First-principles data

| crystal | space group | system | method | result |
|---|---|---|---|---|
| wurtzite AlN | P63mc | N on Al's site, charge +3, spin 1/2, about Cs symmetry | DD-PBE0 on HSE06 geometries | summed spin population Σρ(Al) 0.01 electrons; summed spin population Σρ(N) 0.99 electrons |
| α-Al2O3 | R-3c | Si on Al's site next to interstitial H, charge -1, spin 1/2, about C3 symmetry | HSE06 | summed spin population Σρ(Al) 0.02 electrons; summed spin population Σρ(H) 0.01 electrons; summed spin population Σρ(O) 0.42 electrons; summed spin population Σρ(Si) 0.55 electrons |